{"formula": "substitutional Sn on the S site in freestanding 2H-WS₂ monolayer", "xc": "HSE", "remark": "a lower bound, as the guest's own compounds aren't counted; not checked against measurements", "neutral defect formation energy under W-rich conditions, with μ_Sn referenced to α-Sn [eV]": 2.13, "neutral defect formation energy under S-rich conditions, with μ_Sn referenced to α-Sn [eV]": 3.50}
{"formula": "substitutional Zr on the W site in freestanding 2H-WSe₂ monolayer", "xc": "rev-vdW-DF2", "remark": "a lower bound, as the guest's own compounds aren't counted; not checked against measurements", "W-rich formation energy for charge state q = 0, with zirconium supplied from its hcp metal [eV]": -0.92, "Se-rich formation energy for charge state q = 0, with zirconium supplied from its hcp metal [eV]": -2.40}